Computed values

ScTiRu₂ (Fm-3m) / r2SCAN+rVV10 / calculated energy band gap 0.00 eV
19 nm of Si with 6×10²⁰ cm⁻³ P on 1×10¹⁸ cm⁻³ B, after 0.0032 s at 1250 °C / r2SCAN solubility by mass action in a pair-diffusion simulation / surface concentration of electrically active dopant 33.1 10¹⁹ cm⁻³
B-doped 4H-SiC (10^16.5 cm⁻³) grown at 2200 °C with an anion share of 1 / VASP (PBEsol) / log₁₀(p/cm⁻³) 16.31 / acceptor ionization energy E_A 0.160 eV / log₁₀ of the solubility C_sol in cm⁻³ 20.15 / dopant chemical potential relative to saturation -2.00 eV
type-A NiSi₂ on silicon doped at 3 × 10²⁰ cm⁻³ with platinum first at the interface and antimony occupying 1/3 of the sites in plane 0 / PBEsol interface lineup with HSE06 bulk band edges including spin-orbit coupling / n-type Schottky barrier height 0.500 eV
YTaON₂ (Cc) / DFT-HSE06 / ΔE_f -2.06 eV/atom
rubidium hexafluorotitanate (P-3m1) / DFT-HSE06 / calculated energy band gap 7.21 eV
NaF (Pm-3m) / DFT-r2SCAN / shear modulus 24 GPa / Young's modulus E 63 GPa [lab value: NaF (Fm-3m): shear modulus = 31 GPa (polycrystal, 298 K); NaF (cubic, Fm-3m): Young's modulus = 77 GPa (polycrystal, 293 K)]
LiHfGe (P4/nmm) / DFT-PBE / mean atomic volume 17.3 A^3/atom